{"formula": "InGa2BSb4", "sg": "R3m, No. 160", "xc": "GGA-PBEsol", "density of states within about 0.2 eV of the Fermi level [states/eV per atom]": 0.083, "shear modulus (Hill average) [GPa]": 29.22, "Young's modulus (Hill average) [GPa]": 74.47, "elastic constant C11 [GPa]": 91.97, "elastic constant C12 [GPa]": 34.96, "elastic constant C13 [GPa]": 30.58}